1. bare W(110) surface relative to amorphous SiO₂ with 4.1 OH nm⁻², initial uptake of Hf(NO3)4 after the inhibitor aniline (100 Pa; a full layer wherever it stays), under 10 Pa of precursor: transition-state theory on optB88-vdW//r2SCAN+rVV10 (no better than guessing on published processes) (remark: r2SCAN+rVV10 missed its lab check on sticking probabilities; first steps on ideal surfaces, not a film's selectivity; one patch of a glass that a learned potential made; the limits are for a further step that takes 1 s or no time; the slab has a lower form; this approach missed its lab check on selectivity; uptake on W(110) is rough) lower bound on the orders of magnitude by which uptake is faster on W(110) than on SiO₂ at 150 °C 0.0, upper bound on log10 of the uptake-rate ratio, W(110) to SiO₂, at 150 °C 1.5